HfZr3In4N8 [I4mm] by DFT-r2SCAN => density 8.601 g cm⁻³, average nearest-neighbor distance 2.284 Å, lattice parameter along the a axis 4.565 Å, c-axis length 18.97 Å, mean nearest-neighbour (NN) distance of hafnium for a coordination number of 6 2.303 Å, mean nearest-neighbour (NN) distance of zirconium for a coordination number of 6 2.320 Å
rhombohedral W2Tl2BaO8 [R-3m, #166] by DFT-HSE06 => density 7.041 g cm⁻³, average nearest-neighbor distance 2.003 Å, lattice parameter along the a axis 6.215 Å, c-axis length 22.03 Å, mean nearest-neighbour (NN) distance of tungsten for a coordination number of 4 1.781 Å
tetragonal Zn10TiZr7Hf2 [I4mm, #107] by DFT-r2SCAN => density 7.871 g cm⁻³, average nearest-neighbor distance 2.833 Å, lattice parameter along the a axis 4.656 Å, c-axis length 33.03 Å, mean nearest-neighbour (NN) distance of zirconium for a coordination number of 8 2.866 Å, mean nearest-neighbour (NN) distance of titanium for a coordination number of 8 2.805 Å
orthorhombic BiCa4AsO [Cmcm, #63] by DFT-r2SCAN => density 4.409 g cm⁻³, average nearest-neighbor distance 2.659 Å, lattice parameter along the a axis 6.546 Å, b lattice parameter 16.10 Å, c-axis length 6.578 Å, mean nearest-neighbour (NN) distance of bismuth for a coordination number of 9 3.279 Å
AlB2-type BaGa2 [P6/mmm] by DFT-r2SCAN => density 5.308 g cm⁻³, average nearest-neighbor distance 2.901 Å
tetragonal BiTaY2O8 [I-4m2, #119] by DFT-HSE06 => density 6.396 g cm⁻³, average nearest-neighbor distance 1.970 Å, lattice parameter along the a axis 7.281 Å, c-axis length 6.815 Å, mean nearest-neighbour (NN) distance of bismuth for a coordination number of 4 1.969 Å, mean nearest-neighbour (NN) distance of tantalum for a coordination number of 4 1.846 Å
Si8C6SnGe [Pm] by DFT-r2SCAN => density 3.977 g cm⁻³, average nearest-neighbor distance 1.961 Å, lattice parameter along the a axis 6.790 Å, b lattice parameter 3.168 Å, c-axis length 9.995 Å, conventional unit cell angle β 108.6 deg
orthorhombic CoW4MoTa6 [Imm2, #44] by DFT-r2SCAN => density 16.70 g cm⁻³, average nearest-neighbor distance 2.756 Å, lattice parameter along the a axis 4.528 Å, b lattice parameter 6.394 Å, c-axis length 13.57 Å, mean nearest-neighbour (NN) distance of molybdenum for a coordination number of 8 2.771 Å
tetragonal Mn3SiC [I4/mcm, #140] by DFT-PBEsol (remark: doubtful) => density 6.700 g cm⁻³, average nearest-neighbor distance 1.984 Å, lattice parameter along the a axis 5.121 Å, c-axis length 7.748 Å, mean nearest-neighbour (NN) distance of silicon for a coordination number of 8 2.440 Å
monoclinic In10Al2Fe9 [C2, #5] by DFT-PBEsol => density 8.247 g cm⁻³, average nearest-neighbor distance 2.567 Å, lattice parameter along the a axis 10.39 Å, b lattice parameter 8.176 Å, c-axis length 8.304 Å, conventional unit cell angle β 103.4 deg
monoclinic Hg4Zn3STe6 [Cm, #8] by DFT-HSE06 => density 6.874 g cm⁻³, average nearest-neighbor distance 2.648 Å, lattice parameter along the a axis 14.77 Å, b lattice parameter 4.431 Å, c-axis length 13.32 Å, conventional unit cell angle β 95.68 deg
orthorhombic FeTaP [Pnma, #62] by DFT-r2SCAN => density 11.90 g cm⁻³, average nearest-neighbor distance 2.345 Å, lattice parameter along the a axis 6.086 Å, b lattice parameter 3.569 Å, c-axis length 6.882 Å, mean nearest-neighbour (NN) distance of tantalum for a coordination number of 15 2.803 Å
monoclinic Zr3Hf5N4 [Cm, #8] by DFT-r2SCAN => density 10.68 g cm⁻³, average nearest-neighbor distance 2.257 Å, lattice parameter along the a axis 11.25 Å, b lattice parameter 6.496 Å, c-axis length 5.201 Å, conventional unit cell angle β 90.04 deg
monoclinic HgZn2MgSSe3 [Pm, #6] by DFT-PBEsol => density 5.405 g cm⁻³, average nearest-neighbor distance 2.436 Å, lattice parameter along the a axis 6.691 Å, b lattice parameter 4.046 Å, c-axis length 7.088 Å, conventional unit cell angle β 90.20 deg
monoclinic Al8Pd4FeMn [P2/m, #10] by DFT-r2SCAN => density 5.946 g cm⁻³, average nearest-neighbor distance 2.531 Å, lattice parameter along the a axis 7.227 Å, b lattice parameter 4.220 Å, c-axis length 7.328 Å, conventional unit cell angle β 109.9 deg
monoclinic Sn3Se2S4 [Cm, #8] by r2SCAN+D3(BJ) => density 4.918 g cm⁻³, average nearest-neighbor distance 2.602 Å, lattice parameter along the a axis 36.38 Å, b lattice parameter 3.719 Å, c-axis length 6.426 Å, conventional unit cell angle β 93.67 deg